Formula  Symmetry  Functional  Remark  Result
AgCuAl2  P2/m  PET-OMAD-S (machine-learned potential)  -  formation enthalpy -0.09 eV per atom
GaAlP2  P3m1  PBEsol  without LO-TO splitting  highest phonon wavenumber at q = 0 (without LO–TO splitting) 436 cm^-1